Calculated properties

## La6Al2NO [Fm-3m], -3% biaxial strain in the (110) plane, other dimensions held
PBEsol results
energy relative to the unstrained cell: 26.31 meV/atom
mean in-plane stress, positive in tension: -5.855 GPa